* tetragonal titanium vanadium antimonide TiV2Sb (P4_2/mmc): DFT-HSE06 (remark: without LO-TO splitting) highest Γ-point phonon frequency 326 cm⁻¹
* MgRhNiIn (F-43m): rVV10 (remark: without LO-TO splitting) highest Γ-point phonon frequency 265 cm⁻¹
* AgZn2InSe4 (I-42m): DFT-PBEsol (remark: without LO-TO splitting) highest Γ-point phonon frequency 219 cm⁻¹
* Rh3PtGa2 (P2/m), +3% biaxial strain in the (001) plane: DFT-r2SCAN (remark: without LO-TO splitting) highest Γ-point phonon frequency 244 cm⁻¹